{"formula": "HfZr2C2", "sg": "C2/m", "case": "temperature: 300", "xc": "PET-OMAD, anharmonic (SCPH), static frequency at 300 K, on a structure that the potential relaxed and DFT didn't", "lowest static optical phonon frequency at Γ (SCPH, ML potential, 300 K) [1/cm]": 127}